InGaZnO4 in P2/m, Rh on Ga's site, Ga and Zn ordered in rows, charge +1, spin 1/2, about Cs symmetry, nucleus: Rh with 5 O at 1.86 to 2.05 Å, part of the defect and with the most spin
functional: r2SCAN on HSE06 geometries
remark: transition-metal guests' couplings missed their lab check; the orbital term is left out, and may be large
isotropic ¹⁰³Rh hyperfine coupling a: 47.6 MHz
axial ¹⁰³Rh hyperfine coupling b (A∥ = a + 2b): 21.6 MHz

Si, Rhᵢ, charge 0, spin 1/2, about C2v symmetry, nucleus: Rh with 10 Si at 2.41 to 2.89 Å, part of the defect and with the most spin
functional: HSE06
remark: transition-metal guests' couplings missed their lab check; sensitive to the k-mesh; the orbital term is left out, and may be large
isotropic ¹⁰³Rh hyperfine coupling a: 33.7 MHz
axial ¹⁰³Rh hyperfine coupling b (A∥ = a + 2b): 14.1 MHz